Calculated properties

GeSi5Sn2 (No. 44) by PET-MAD-S 1.6 (machine-learned potential) -> Voigt–Reuss–Hill shear modulus 37.91 GPa, VRH-averaged elastic modulus E 96.10 GPa, highest zone-center phonon frequency of the computed cell 442.4 cm-1, E − E(Amm2 ordering) 11.71 meV atom⁻¹, Poisson's ratio (Hill) 0.267, empirical-model Hv 5.725 GPa